First-principles data

Y2Co2SnGeC in Cm by r2SCAN meta-GGA → occupied Sn 5p band centre relative to E_F -3.02 eV, 4s orbital population per Ge atom (occupied states) 1.4, occupied Ge 4s band centre relative to E_F -9.13 eV, 4p orbital population per Ge atom (occupied states) 3.1, occupied Ge 4p band centre relative to E_F -3.17 eV, 2p orbital population per C atom (occupied states) 3.3